BiSn$_{3}$Te$_{4}$ (R-3m, #166) by DFT (PBEsol) → density of states within about 0.4 eV of the Fermi level 0.464 states/eV per atom
Si2GeSn (R-3m), Co substituting for Si (next to 3 Ge and 1 Sn), 1 in 16 by HSE06 hybrid DFT → density of states within about 0.4 eV of the Fermi level 0.113 states/eV per atom
SrMgPtGa2 (C2) by DFT (PBEsol) → density of states within about 0.4 eV of the Fermi level 0.500 states/eV per atom
Nb8As3P5 (Pmm2), Ta substituting for Nb (site 8 of 8), 6.25% Ta by optB86b-vdW → density of states within about 0.4 eV of the Fermi level 0.287 states/eV per atom